r2SCAN gives an In atom (bonded to 4 O at 2.05 to 2.10 Å) in InGaZnO4 in a low-density amorphous state at 5.24 g/cm³ (no defects, quench #5) (remark: such values missed their lab check, which had only other elements; a learned potential made the glass) a quadrupole coupling constant C_Q of ¹¹⁵In of 303 MHz and a quadrupolar asymmetry parameter ηQ of 0.52.